beta-Ga₂O₃ [#12], Ca–vacancy complex (Ca_Ga–Va_Ga), on the Ga site with 4 O neighbours at a mean 1.84 Å and the Ga site with 4 O neighbours at a mean 1.84 Å, net spin 4 μB at charge +2 and 3 μB at charge +1, in a metastable form at charge +1 | r²SCAN (remark: it has rearranged away from the named sites; one charge is never the lowest (negative U); the same atoms are lower as another defect; the spin is unsure; one charge would lose its carrier to a band) | mass-weighted displacement ΔQ between charge states +2 and +1 2.33 amu^½ Å | largest atomic displacement between the +2 and +1 charge states 0.16 Å
HfSiO4 [I41/amd], B on Si's site next to interstitial H, charge -1, spin 1/2, about C1 symmetry | DD-PBE0 on HSE06 geometries (remark: this charge is never the stable one) | net spin magnetization summed over all B sites 0.44 electrons | net spin magnetization summed over all H sites 0.00 electrons | net spin magnetization summed over all Hf sites 0.07 electrons | net spin magnetization summed over all O sites 0.33 electrons | net spin magnetization summed over all Si sites 0.15 electrons
hexagonal La2O3 [P-3m1], C on O's site, net spin 1 μB at charge +1 and 2 μB at charge 0, in a metastable form at charge +1 | HISS (remark: one charge is never the lowest (negative U); a lower electronic state was found; such values missed their lab check) | spectral width of the emission at T = 0 K (e⁻ capture, initial q = +1) 0.42 eV
tetragonal Al₃Ta [#139], D022 structure, in tension along [100], other stresses relaxed | r²SCAN (remark: past the first instability in r2SCAN) | length of the most stretched Ta–Al bond at 13.8% tensile strain 3.055 Å | length of the most stretched Ta–Al bond at 14.6% tensile strain 3.071 Å | length of the most stretched Ta–Al bond at 15% tensile strain 3.078 Å | length of the most stretched Ta–Al bond at 15.6% tensile strain 3.090 Å | length of the most stretched Ta–Al bond at 16.2% tensile strain 3.108 Å | length of the most stretched Ta–Al bond at 17.5% tensile strain 3.182 Å
BAs (F-43m) with S on 1.56% of the As sites (5.7×10²⁰ cm⁻³), periodic array of neutral dopants, at the undoped r2SCAN lattice, no spin-orbit coupling | TASK on r2SCAN geometries (remark: the same calculation in HSE06 missed its lab check) | calculated shift in bandgap energy from the undoped to the doped crystal (host-like band edges) -0.034 eV
CH₃-treated Ga dangling bond (N3 back-bonded) near the Si₃N₄/GaN interface on the polar faces, 0.6 Å into the GaN from interface 1, the Ga face, (0001), of GaN against Si3N4 | HSE (remark: one site in one model; the site was built around H, so may be tight; a lower structure may be missing; its depth differs with its charge; not checked against measurements) | passivation reaction energy (negative if exothermic) exchanging atoms with graphite and H2 molecules (Fermi level at mid-gap of GaN) 0.65 eV | passivation reaction energy (negative if exothermic) from CH₄, releasing 1/2 H₂, Fermi level at mid-gap of GaN 2.02 eV
hydroxylated monoclinic ZrO2(-111), with 4.5 bridging OH per nm², surface O atom (bonded to 3 Zr, and to Si of the adsorbate; 0.8 Å below the adsorbate-free surface's top heavy atom) beside intact adsorbed SiH3(NiPr2), coverage 0.75 per nm² | r2SCAN ΔSCF on r2SCAN+rVV10 geometries (remark: its lab check passed, but had no case like this; a bond of the surface opens) | O 1s core-level binding energy (CLBE, from the surface's pre-adsorption vacuum level, aligned to one measured peak) 534.95 eV | O 1s CLS relative to the substrate component 0.29 eV | O 1s CLS in the initial-state approximation, relative to the substrate peak 0.08 eV | O 1s core-level shift from the substrate line (final-state part only) 0.21 eV
tetragonal AlTiN₂ [#141], Mg interstitial migration, an ordered alloy | r²SCAN | QTAIM (Bader) net atomic charge of Mg at the saddle point 1.61 e | magnetic moment of Mg at the transition state 0 μB | V_rel (saddle point) 20.8 Å³ | shortest Mg–N separation in the transition-state geometry 1.83 Å | shortest Mg–Al separation in the transition-state geometry 2.11 Å | shortest Mg–Ti separation in the transition-state geometry 2.20 Å